Simulation summary

Within N12-SX, a freestanding sheet of boron monoselenide (two monolayers stacked with a 180° twist, selenium over hollow sites) is found to have an electron affinity χ of 2.51 eV.
RbKCu2C4 (space group P-4m2) (1 + 1 superlattice) was studied in MS-PBEl, where its atomic volume equals 25.8 Å^3/atom.
Sc3Ru2Fe (space group Cmmm, orthorhombic) was studied in DFT (PBEsol), where its calculated band gap E_g equals 0.00 eV.
3R-molybdenum diselenide was studied in r2SCAN+D3(BJ), where its E_f equals -0.75 eV/atom. In experiments on MoSe2 (P63/mmc), the formation enthalpy is -234.4 kJ/mol (298 K, fluorine combustion calorimetry).
Sr2LiAgIn4Sn2 (space group Amm2, orthorhombic) ((1,1) superlattice) was studied in DFT (PBEsol), where its atomic volume equals 26.0 Å^3/atom.
RuBi (space group Pnma) was studied in SevenNet-0 (machine-learned potential), where its atomic volume equals 20.5 Å^3/atom.
Ni4SnBiSb2 (space group Pmm2, orthorhombic) ((1,1) superlattice) was studied in DFT (PBEsol), where its mean density of states in a window of roughly ±0.4 eV centred on E_F equals 0.533 states/eV per atom.
Within mBEEF, Ti2Pd2SiGe (space group P21/m, monoclinic) ((2,2) superlattice) (remark: doubtful: the average over energy may be far from the value at the Fermi level itself, and can even change the other way) is found to have a mean density of states in a window of roughly ±0.4 eV centred on E_F of 0.413 states/eV per atom.
Within r2SCAN+D3(BJ)-ATM, Y10CP (space group R-3m, rhombohedral) ((2,2) superlattice) is found to have a mean density of states in a window of roughly ±0.4 eV centred on E_F of 1.206 states/eV per atom.
Within MS-PBEl, CrFeGe2 (space group Fm-3m) (remark: doubtful: it includes the strain energy of another functional's geometry) is found to have an E_f of 0.10 eV/atom.
SrMg3Ag2 (space group P6/mmm, hexagonal) was studied in PET-OMat-S (machine-learned potential), where its Hill-averaged shear modulus G_H equals 17.67 GPa, its VRH Young's modulus equals 46.07 GPa, its C11 equals 54.98 GPa, its C12 equals 25.60 GPa, its C13 equals 30.89 GPa and its C33 equals 72.50 GPa.
Cs2LaScCd2S6 (space group C2/m, monoclinic) ((1,1) superlattice) was studied in TPSS, where its lowest photon energy hν with α ≥ 10 μm⁻¹ equals 2.914 eV, its power reflection coefficient at 589 nm equals 19.36 %, its n(589 nm) equals 2.571, its 589 nm extinction coefficient equals 0.000, its n(193 nm) equals 1.993 and its 193 nm extinction coefficient equals 1.493.
YErPd2As2P2 (space group P4mm, tetragonal) ((1,1) superlattice) was studied in HSE06 hybrid DFT, where its largest atomic spin magnetic moment equals 2.979 Bohr magnetons.
Within HSE06 hybrid DFT, AgAuIn4 (space group P-3m1, trigonal) ((2,2) superlattice) is found to have a Hill-averaged shear modulus G_H of 16.52 GPa, a VRH Young's modulus of 44.85 GPa, a VRH Poisson's ratio of 0.357, a longitudinal wave speed c_L in a polycrystal of 2.839 km s⁻¹, a speed of sound (shear waves, polycrystal) of 1.338 km s⁻¹ and a Θ_D (elastic) of 157.8 K.
Within mBJ, Cs2BaSrSb2 (space group Pccm) (1 + 1 superlattice) is found to have a directionally averaged hole effective mass (harmonic mean) of 1.372 m₀.
Within DFT (PBEsol), Cu3AsSe2S2 (space group Cmm2) (1 + 1 superlattice) is found to have an atomic volume of 19.5 Å^3/atom.